Calculated properties

Crystal, Symmetry, Case, Theory, Remark, Result
hydroxylated α-cristobalite SiO2(101) surface with a single-silanol density of 4.9 OH/nm², -, "etch step (*CH2)(*O)2SiF + H(g) → (*O)2SiF• + *CH3 (H• breaking the Si-C back bond, from the C side; CH2 in place of one of the site's O neighbours), 1.63 nm² cell", ωB97M-V//r²SCAN+rVV10, r2SCAN+rVV10 missed its lab check on barriers; semilocal DFT tends to lower or remove radicals' barriers; the product probably lies well above its usual form, reverse barrier 1.25 eV
amorphous InGaZnO4, -, "Ga atom (bonded to 6 O; 3.90 Å from the defect) at an O vacancy holding one H (charge -1; as H on metal; the missing O was bonded to 1 In, 1 Ga and 1 Zn; nearest metals In at 1.5 Å, Ga at 1.6 Å, Ga at 2.6 Å, Ga at 3.5 Å and Ga at 3.6 Å)", r²SCAN, "such values missed their lab check; a learned potential made the glass; the structure isn't a minimum in HSE06; metals trap two of the electrons, and in HSE06 such forms are almost never as stable as charge +1", gallium-71 quadrupolar coupling C_Q 11.7 MHz; electric field gradient asymmetry parameter 0.58
surface-hydroxylated m-HfO2(-111) (2.3 OH_t and 2.3 OH_br per nm²), -, "C atom (bonded to H, O and C) of intact adsorbed benzaldehyde, coverage 0.76 per nm²", r²SCAN on r²SCAN+rVV10 geometries, "less sure, as electrons probably drifted into a level that the hole pulls down", "Bader charge on core-ionised C, counting the hole's positive charge -0.14 e; gain in QTAIM electron population of the adsorbate due to the core hole (exaggerates the charge transfer) 0.26"
the reaction SiH2N(CH3)2* → N(CH3)2* + SiH2* on Si-terminated MnP-type RhSi(011) (axes b < a < c), -, -, harmonic transition-state theory on optB88-vdW//rev-vdW-DF2, the same calculation in rev-vdW-DF2 missed its lab check on barriers, log10 of the forward rate coefficient in s⁻¹ at 200 °C 7.9; log10 of the forward rate coefficient in s⁻¹ at 300 °C 8.9; log10 of the forward rate coefficient in s⁻¹ at 400 °C 9.6; log10 of the backward rate constant in site⁻¹ s⁻¹ at 300 °C and unit coverages 11.2
bare Ru(0001) slab, -, "reaction Hf(NMe2)4 → C8H23HfN4* + H* (by C-H scission; Hf(NMe2)4 = tetrakis(dimethylamido)hafnium) at a full inhibitor layer of butylamine (bound by BuNH2 → C4H10N* + ½ H2; 2.5 per nm²), 1.57 nm² cell, gas at 10 Pa", transition-state theory on rev-vdW-DF2//r²SCAN+rVV10, not checked against measurements; assumes that the H is carried off; with estimated vibrations, "base-10 logarithm of the per-site net rate in s⁻¹ at 150 °C, assuming no competing reactions -9.8; base-10 logarithm of the per-site net rate in s⁻¹ at 250 °C, assuming no competing reactions -9.2; base-10 logarithm of the per-site net rate in s⁻¹ at 350 °C, assuming no competing reactions -8.7"
SiClF3 adsorbed on tetragonal MoSi2(110) with mixed Mo/Si termination, -, -, rev-vdW-DF2, this method missed its lab check, "adsorption energy, with more negative values meaning stronger binding -0.47 eV; ΔE_form (ref. HF(g), SiH4(g), HCl(g), H2(g)) -5.11 eV"
otherwise H-covered Si(110), -, "band of the Si-H stretch of SiH bonded to three Si (one mode per cell) at the reacting site after the step Si2H6(g) → Si2H5* + H* (at two bonded surface atoms (bare Si and bare Si)), 1.3 nm² cell", GGA-PBEsol, "not checked against measurements; the product may have lower forms; rough, from few k-points", "absolute IR intensity A per cell (E ∥ surface, both directions summed) 46 km/mol"
"In-Ga-Zn oxide (amorphous, 10:1:1 metal atomic ratio)", -, "O atom (neighbours Ga at 1.93 Å (which has 5 O), In at 2.09 Å (5 O), In at 2.13 Å (4 O), In at 2.50 Å (7 O)), defect-free, quenched sample 3", r²SCAN ΔSCF, not checked against measurements; a learned potential made the glass, O 1s core-level shift (CLS) from the mean O binding energy in the pristine film 0.17 eV
(0001) surface of β-Si3N4 with NH2 and NH coverages of 6.0 and 6.0 nm⁻², -, "C atom (bonded to H and 2 C) of intact adsorbed hexafluoroacetylacetone (enol), coverage 0.67 per nm²", r²SCAN ΔSCF on r²SCAN+rVV10 geometries, "its lab check passed, but had no case like this; at best metastable, as a reacted form is lower", "C 1s BE (vs. E_vac of the adsorbate-free surface, one-point calibration to experiment) 287.74 eV"
H⁻ + Ga(NH3)⁺ ion-pair channel of gas-phase GaH(NH3) under electron impact, -, -, CCSD(T)//ωB97X-D3(BJ), not checked against measurements, 0 K thermochemical threshold energy 7.10 eV
Mo(CH3)Cl4 on Mo(321), -, -, RPBE//rev-vdW-DF2, "the same calculation in rev-vdW-DF2 missed its lab check; some starts fell apart, so it may be short-lived", "formation energy (reference phases: Mo(s), CH4(g), HCl(g), H2(g)) -3.59 eV"
"In-Ga-Zn oxide (amorphous, 1:1:4 metal atomic ratio)", -, "H atom (neighbours Zn at 1.77 Å (which has 4 O), Zn at 2.02 Å (4 O), In at 2.41 Å (5 O); nearest O at 2.36 and 2.50 Å) at interstitial H (charge 0; as H on metal; nearest metals Zn at 1.8 Å, Zn at 2.0 Å, In at 2.4 Å, Zn at 2.6 Å and In at 3.0 Å)", HSE06 on r²SCAN geometries, a learned potential made the glass; the structure isn't a minimum in HSE06; this form is never the stable one in HSE06, s-orbital spin population in the atom's PAW sphere 0.185 electrons
amorphous Al2O3 with 7.2 OH per nm², -, "tricarbonyl(1,3-cyclohexadiene)ruthenium adsorbed, 1.11 nm² cell", rev-vdW-DF2//r²SCAN+rVV10, not checked against measurements; one patch of a glass that a learned potential made; the slab has a lower form, non-dissociative adsorption energy (negative if bound) -0.79 eV
amorphous InZnO_x (In/Zn = 1/3), -, "Zn atom (bonded to 4 O at 1.96 to 2.03 Å) (the lower in coupling of 2 such), defect-free, quenched sample 4", HSE06 on r²SCAN geometries, such values missed their lab check; a learned potential made the glass, ⁶⁷Zn quadrupole coupling constant (C_Q) 9.3 MHz
CoAl (cobalt aluminide), Pm-3m, "shear displacement by [001] across the (110) plane, under 2% tensile biaxial strain in the plane", LDA on r²SCAN geometries, not checked against measurements, "unstable stacking-fault energy, relaxed only along the normal 2005 mJ/m²"
the gas-phase reaction BMe2(StBu) → BMe2(SH) + Me2C=CH2, -, -, transition-state theory on CCSD(T)//PBE0-D3(BJ), not checked against measurements, log10 k∞ (s⁻¹) at 200 °C -13.0; log10 k∞ (s⁻¹) at 300 °C -8.2; log10 k∞ (s⁻¹) at 400 °C -4.9
amorphous In-Ga-Zn oxide (In:Ga:Zn = 2:1:2), -, "10 O atoms (those within 4 Å of the defect) at an O vacancy (charge +2; the missing O was bonded to 1 In, 1 Ga and 1 Zn; nearest metals Zn at 2.3 Å, Ga at 2.7 Å, In at 3.0 Å, In at 3.1 Å and Ga at 3.4 Å)", r²SCAN, "not checked against measurements; a learned potential made the glass; without the cell's charged background, about 0.2 eV higher per unit of positive charge", "mean O 1s ΔBE (initial state, same atoms, defective minus defect-free) 0.03 eV"
HCN on Cu(111), -, -, r²SCAN+rVV10//rev-vdW-DF2, the same calculation in rev-vdW-DF2 missed its lab check, "adsorption energy, with more negative values meaning stronger binding -0.53 eV; energy of formation from CH4(g), NH3(g) and H2(g) 3.06 eV"
single In dopant replacing a host atom 2.2 Å under the Nb(110) surface, -, -, r²SCAN+rVV10 on rescaled rev-vdW-DF2 geometries, the same calculation in rev-vdW-DF2 missed its lab check on pure metals, E_form(In_Nb) with respect to InH3(g) − 3/2 H2(g) and solid Nb -1.99 eV; ΔE_seg (this site minus the equivalent site at 4.6 Å depth) 0.50 eV